crystal; space group; method; modulus of rigidity [GPa]; elastic modulus (E) [GPa]
Ni3CuCsO8; P6_3/mmc; r2SCAN+U; 28; 72
Nb3TiC4; Cmmm; r²SCAN; 213; 517
Sc2Co2In; P4/mbm; r²SCAN; 44; 113
Li6Mn9Rh7O32; R-3m; r2SCAN+U; 63; 161
Al2Os3ReTa2; Pn-3m; r²SCAN; 139; 358
MoNbBa2O6; Pm-3m; r²SCAN; 101; 253
titanium(III) phosphide (TiP); F-43m; r²SCAN; 12; 34
Sr8Ti5Re3O24; Pm-3m; r2SCAN+U; 109; 276
VGe; P213; r²SCAN; 79; 204
calcium metaplumbate (CaPbO3); R3c; r2SCAN+rVV10; 51; 135
ordered Cr2Se0.5S2.5; Iba2; r2SCAN+rVV10; 50; 128
BCN; P-3m1; r²SCAN; 419; 926
ScZn2LiS4; P3m1; r²SCAN; 24; 64
W3Ni2Cl14; P-1; r2SCAN+U+rVV10; 7; 18
Mn2Be2Zn9As2Te10; P-4m2; r2SCAN+rVV10; 29; 73
Fe7Co3Al10; P4/mmm; r²SCAN; 101; 246